First-principles data

At the r2SCAN+U level, CoMn2WO6 [R3] shows an E_f of -2.0 eV/atom.
At the r2SCAN+U+rVV10 level, Cs4Ni3PdCl12 [Im-3m] shows an E_f of -1.5 eV/atom.
According to r²SCAN, CaLa2B2N4 [Immm] has an E_f of -1.4 eV/atom.
According to r²SCAN, AlTi3N4 [Pm-3m] has an E_f of -1.7 eV/atom.
At the r²SCAN level, TmAgSe2 [P212121] shows an E_f of -1.4 eV/atom.
According to r²SCAN, Cs3PaO4 [P4/mmm] has an E_f of -2.5 eV/atom.
At the GGA-PBE level, Li3Mg3Ge2Si [P-62m] shows an E_f of -0.3 eV/atom.
According to r2SCAN+U, CrRuF7 [P21/m] has an E_f of -2.4 eV/atom.
According to r2SCAN+rVV10, ordered Sn1.8Si3.2O6S4 [C2] has an E_f of -2.0 eV/atom.
At the r²SCAN level, Rb3CuZrS4 [P2/c] shows an E_f of -1.4 eV/atom.
According to r2SCAN+U, RbFeSi2O6 [P1] has an E_f of -2.6 eV/atom.
According to GGA-PBE, Ni3Re4O12 [Im-3] has an E_f of -1.2 eV/atom.
According to r²SCAN, Sr2Ca2Mg7N8 [P3m1] has an E_f of -0.8 eV/atom.
According to PBE0, KBrF6 [F-43m] has an E_f of -1.4 eV/atom.
According to r²SCAN, Sc3B2N4 [Immm] has an E_f of -1.6 eV/atom.
According to GGA-PBE, half-Heusler GdNiBi has an E_f of -0.7 eV/atom.